SiOCH model surface of methylated a-SiO2 (2.8 Si-CH3/nm², 1.4 OH/nm²), bis(ethylcyclopentadienyl)ruthenium adsorbed on a full inhibitor layer of butyl(dimethylamino)dimethylsilane (bound by SiMe2(nBu)(NMe2) + H* → SiC6H15* + C2H7N; 0.7 per nm²), A = 1.45 nm², P = 10 Pa by transition-state theory on ωB97M-V//r²SCAN+rVV10 (remark: not checked against measurements; one patch of a glass that a learned potential made; the slab may have a lower form; with estimated vibrations) -> log10 θ_mol,eq (fractional, non-reactive) at 250 °C -7.5
a-Si3N4 slab terminated by NH2 (4.3 nm⁻²) and NH (4.3 nm⁻²), RuO4 adsorbed on a full inhibitor layer of benzenethiol (bound by PhSH + NH2* → C6H5S* + NH3; 3.4 per nm²), less one molecule per cell,, A = 1.16 nm², P = 10 Pa by transition-state theory on optB88-vdW//r²SCAN+rVV10 (remark: not checked against measurements; one patch of a glass that a learned potential made; the slab has a lower form; with estimated vibrations) -> log10 θ_mol,eq (fractional, non-reactive) at 250 °C -6.5
bare TiN(100), bis(ethylbenzene)molybdenum adsorbed, 1.16 nm² cell, gas at 10 Pa by transition-state theory on optB88-vdW//r²SCAN+rVV10 (remark: not checked against measurements; a structure isn't fully relaxed) -> log10 θ_mol,eq (fractional, non-reactive) at 250 °C -2.0
OH-terminated amorphous Al2O3 (7.2 OH nm⁻²), tetrakis(dimethylamido)hafnium adsorbed on a full inhibitor layer of aniline (bound by aniline + OH* → C6H6N* + H2O; 4.5 per nm²), A = 1.11 nm², P = 10 Pa by transition-state theory on ωB97M-V//r²SCAN+rVV10 (remark: not checked against measurements; one patch of a glass that a learned potential made; the slab has a lower form; with estimated vibrations) -> log10 θ_mol,eq (fractional, non-reactive) at 250 °C -8.2